crystal & symmetry & system & functional & result \\
\hline
Sc2AlN3 & P2_1/m, #11 & - & r2SCAN+D3(BJ) & harmonic average of the effective mass of holes over crystal directions 0.436 m_e \\
Ni3Fe2Cu3 & Cmmm, #65 & - & r²SCAN & ΔHf 0.0 eV/atom \\
Ta2WN3 & P3 & Hf substituting for W, 1 in 6 & optB88-vdW & density of states within about 0.4 eV of the Fermi energy 0.334 states/eV per atom \\
HfZr4Se7Te3 & P3m1, #156 & neutral vacancy on the zirconium sublattice (V_Zr) (site 4 of 4), 45-atom supercell, elemental reference states & rVV10 & ΔEf 6.7 eV \\